1. B4 zinc monoxide, native zinc interstitial adjacent to a sulfur atom occupying an oxygen lattice site, charge +2, atom: S with 5 Zn at 2.28 to 2.40 Å, part of the defect: r2SCAN ΔSCF (remark: such values missed their lab check, which had only other elements) S 2p XPS chemical shift vs. S on the O site (q = 0) 1.26 eV, S 2p BE shift due to initial-state effects, relative to the S-on-O defect at q = 0 1.38 eV, final-state contribution to the S 2p core-level shift relative to S on the O site in charge state 0 -0.12 eV
2. amorphous mixed oxide of indium, gallium and zinc in the atomic proportions 1:3:2, O atom (neighbours Ga at 1.86 Å (which has 3 O), Zn at 2.08 Å (4 O), In at 2.29 Å (6 O), In at 2.47 Å (6 O); 2.44 Å from the defect) at an O vacancy holding one H (charge +1; as H on metal; the missing O was bonded to 1 In and 3 Ga; nearest metals Ga at 1.6 Å, Ga at 2.3 Å, In at 2.4 Å, Ga at 2.5 Å and Ga at 3.1 Å): r2SCAN ΔSCF (remark: not checked against measurements; a learned potential made the glass; without the cell's charged background, about 0.2 eV higher per unit of positive charge) E<sub>B</sub>(O 1s) − ⟨E<sub>B</sub>(O 1s, defect-free film)⟩ -0.10 eV
3. transition state of the gas-phase ligand exchange Ni(CH2CHCH2)Cp + SiH2Cl2 → NiCpCl + SiH2ClCH2CHCH2, singlet path: ωB97X-D3(BJ) (remark: spin-contaminated) r_Si–C (forming bond) 2.13 Å, MBO(Si···C) for the bond being formed 0.57
4. gaseous S2F2, name: disulfur difluoride: binary-encounter-Bethe (BEB) theory on Hartree-Fock orbitals with an ωB97M-V threshold maximum total EI cross section 7.55 Å²
5. clean tungsten (110) surface, reaction [C5H7O2]* + Mo(NtBu)2(NMe2)2 → NMe2* + [C5H7O2]Mo(NtBu)2(NMe2)* (Mo(NtBu)2(NMe2)2 = bis(tert-butylimido)bis(dimethylamido)molybdenum) at a full inhibitor layer of acetylacetone (enol) (bound by Hacac → C5H7O2* + ½ H2; 2.7 per nm²), less one molecule per cell,, 1.48 nm² cell: optB88-vdW//r2SCAN+rVV10 (remark: not checked against measurements; from a constrained structure, not a true saddle) transition-state level, with the zero of energy at the separated reactants 1.53 eV, transition-state energy relative to the adsorbed state 1.87 eV
6. bond cleavage in Co(CH<sub>2</sub>CHCH<sub>2</sub>)(CO)<sub>3</sub>* yielding Co(CH<sub>2</sub>CHCH)(CO)<sub>3</sub>* and H* on the Co/Si-terminated (100) facet of CoSi decorated with Si adatoms at 14.1 nm⁻², 1.56 nm² cell: optB88-vdW//rev-vdW-DF2 (remark: the same calculation in rev-vdW-DF2 missed its lab check on clean surfaces' barriers; the surface itself rearranges) energy of the activated complex relative to the reactant in the gas phase 0.01 eV
7. the gas-phase ion-pair formation e⁻ + Ca(OH) → Ca⁺ + OH⁻ + e⁻: CCSD(T)//ωB97X-D3(BJ) (remark: not checked against measurements) thermochemical threshold at 0 K 8.39 eV
8. amorphous mixed oxide of indium, gallium and zinc in the atomic proportions 1:3:6, O atom (bonded to 1 Ga and 2 Zn; 2.52 Å from the defect) at interstitial H (charge -1; as H on metal; nearest metals Zn at 1.6 Å, Zn at 1.7 Å, Ga at 2.3 Å, Zn at 2.9 Å and Zn at 3.0 Å): LAK on r2SCAN geometries (remark: such values missed their lab check; a learned potential made the glass; usually not the lowest form at this charge) oxygen-17 quadrupolar coupling C_Q 4.62 MHz
9. an isolated pair of neutral Ne and Pd atoms, lowest electronic state found: scalar-relativistic r2SCAN HOMO energy at 1.8 Å -4.17 eV, HOMO energy at 2 Å -4.01 eV, HOMO energy at 2.2 Å -3.93 eV, HOMO energy at 2.4 Å -3.91 eV, HOMO energy at 2.6 Å -3.95 eV
10. amorphous phase of InGaZnO<sub>4</sub> (3 K/ps quench), O atom (bonded to 2 In and 1 Ga; 2.77 Å from the defect) at interstitial H (charge +1; as a hydroxyl; nearest metals Zn at 2.3 Å, Ga at 2.4 Å, Zn at 2.4 Å, In at 2.6 Å and Zn at 2.7 Å): r²SCAN (remark: not checked against measurements; a learned potential made the glass; without the cell's charged background, about 0.2 eV higher per unit of positive charge; with the core hole its sign may differ) initial-state ΔBE(O 1s) vs. the O mean in the defect-free film -0.55 eV, O 1s binding energy shift without final-state effects, relative to the same atom in the absence of the defect -0.05 eV
11. polar Pca2₁ phase of ZrO<sub>2</sub> with 6.25 cat.% Y and compensating vacancies on 1.56% of O sites, clamped to the polar phase's (001) plane at -2% biaxial strain, in its own lowest orientation, one quasi-random Zr30Y2O63 cell: r²SCAN (remark: not checked against measurements) smallest pseudocubic lattice constant 4.986 Å, intermediate pseudo-cubic cell parameter 5.190 Å, maximum pseudocubic lattice parameter 5.319 Å
12. amorphous mixed oxide of indium, gallium and zinc in the atomic proportions 1:1:4, Ga atom (with a share of the trapped electrons; neighbours O at 1.84, 1.92 and 1.95 Å; nearest metal Zn at 2.35 Å; 2.82 Å from the defect) at interstitial H (charge -1; as a hydroxyl; nearest metals Zn at 2.3 Å, In at 2.6 Å, Ga at 2.7 Å, In at 2.8 Å and Ga at 2.8 Å): HSE06 on r2SCAN geometries (remark: such values missed their lab check; a learned potential made the glass; it may ionize in a larger cell; metals trap two of the electrons, and in HSE06 such forms are almost never as stable as charge +1) ⁷¹Ga quadrupole coupling constant (C_Q) -25.7 MHz, quadrupolar asymmetry 0.38
13. aqueous cleavage of the Ge-Ge bond of GeH2(GeH3)-GeH3 (a cluster model of germanium) by water (helped by ethylenediamine), 3 further explicit waters, etchant at 1 mol/L, direct path with no adduct: ωB97M-V/SMD//B3LYP-D4 (remark: this method missed its lab check) electronic energy of the pre-reaction complex with respect to the separated reactants -28.7 kJ mol⁻¹, electronic energy of the post-cleavage intermediate (new group on the central atom) minus the sum of the electronic energies of the isolated reactants 48.6 kJ mol⁻¹, relative electronic energy of TS2 (H transfer, separated reactants as zero) 88.2 kJ mol⁻¹, ΔE<sub>elec</sub> of the product complex vs. separated reactants -3.5 kJ mol⁻¹
14. adsorbate-free Ru(0001), surface Ru atom (bonded to 9 Ru, and to Se of the adsorbate; level with the adsorbate-free surface's top heavy atom) beside reacted H2Se (split into Se (on Ru) and 2 × H (on Ru)), coverage 0.99 per nm²: r2SCAN ΔSCF on r2SCAN+rVV10 geometries (remark: its lab check passed, but had no case like this; other products may be lower) BE(Ru 3d5/2) relative to the Fermi edge with single-line experimental calibration 279.72 eV, XPS chemical shift of Ru 3d5/2 from the substrate component -0.28 eV, Ru 3d5/2 core-level shift excluding final-state screening, relative to the same line of the substrate -0.23 eV, final-state (screening) contribution to the Ru 3d5/2 binding energy shift from the substrate line -0.05 eV
15. gas-phase reaction WBr3 → WBr2 + Br: rev-vdW-DF2//PBE0-D3(BJ) (remark: not checked against measurements; a ground state's spin is unsure) molar reaction enthalpy at 298 K 379.3 kJ mol⁻¹
16. polar Pca2₁ phase of HfO<sub>2</sub> with 3.12 cat.% Ca and compensating vacancies on 1.56% of O sites, (111) film at -3% biaxial strain, one quasi-random Hf31CaO63 cell, single domain, axis 1 the long one and 3 along the polarization as counted from fluorite: r2SCAN+rVV10 (remark: not checked against measurements) piezoelectric coefficient e<sub>33</sub> -2.07 C/m², piezoelectric coefficient e<sub>31</sub> -0.97 C/m², piezoelectric coefficient e<sub>32</sub> -1.73 C/m², piezoelectric coefficient e<sub>15</sub> -0.08 C/m², piezoelectric coefficient e<sub>24</sub> 0.66 C/m²
17. amorphous In-Ga-Zn oxide (In:Ga:Zn = 2:1:1), O atom (bonded to 1 Ga and 3 Zn; 3.74 Å from the defect) at an O vacancy holding one H (charge -1; as H on metal; the missing O was bonded to 1 In, 1 Ga and 1 Zn; nearest metals Zn at 1.9 Å, In at 2.2 Å, Ga at 2.4 Å, Ga at 3.0 Å and Ga at 3.4 Å): HSE06 on r2SCAN geometries (remark: such values missed their lab check; a learned potential made the glass; metals trap two of the electrons, and in HSE06 such forms are almost never as stable as charge +1; includes a lasting rearrangement of the glass) oxygen-17 quadrupolar coupling C_Q 4.16 MHz
18. dissociation of adsorbed Al(N(CH<sub>3</sub>)<sub>2</sub>)2Cl into adsorbed Al(N(CH<sub>3</sub>)<sub>2</sub>)2 and Cl on Al-terminated Al<sub>3</sub>Ta(110): RPBE//rev-vdW-DF2 E<sub>a</sub> from the adsorbed reactant 0.50 eV, energy of the activated complex relative to the reactant in the gas phase -1.06 eV
19. the Σ73 (11 -3 4)[11-2] symmetric tilt grain boundary in bcc Mo: r2SCAN + Landauer transport (remark: this method missed its lab check; may not be converged) resistance–area product (RA) 1.01 fΩ m², mean electron reflection probability 55.3 %, Landauer G/A 0.5452 ×10¹⁵ S/m²
20. diamond cubic Si (space group Fd-3m), interstitial Zr, net spin 3 μB at charge +1 and 2 μB at charge 0: r²SCAN (remark: the spin is unsure; such values missed their lab check) emission linewidth at 0 K for electron capture by the +1 charge state 0.08 eV, spectral width of the emission at T = 0 K (h⁺ capture, initial q = 0) 0.09 eV
21. isolated neutral Be–Na diatomic system, lowest electronic state found, spin-unrestricted: scalar-relativistic MP2 (remark: unlike r2SCAN's) difference between the numbers of majority- and minority-spin electrons at 0.125 Å 1
22. clean Si(001)-2×1, with one Ga atom just under the site, reaction SiH4(g) → SiH3* + H* (dissociative adsorption) at the two atoms of one dimer (bare Si and bare Si), 2.36 nm² cell: rev-vdW-DF2//r2SCAN+rVV10 (remark: not checked against measurements) adsorption energy before reaction (negative if bound) -0.35 eV, energy of reaction, from isolated reactants to product -1.99 eV
23. the gas-phase reaction AlMe2(O2CH) → AlMe2 + O2CH: ωB97M(2)//PBE0-D3(BJ) (remark: not checked against measurements) bond dissociation energy at 298 K (as an enthalpy) 588.8 kJ mol⁻¹
24. gaseous AsOBr3, name: tribromooxoarsenic: PBE0-D3(BJ)//ωB97X-D3(BJ) (remark: not checked against measurements) vertical ionization energy 10.62 eV, adiabatic ionization energy (AIE) 10.03 eV, vertical first electron affinity 2.10 eV, EA_ad 3.21 eV, vertical detachment energy (VDE) of the anion 3.97 eV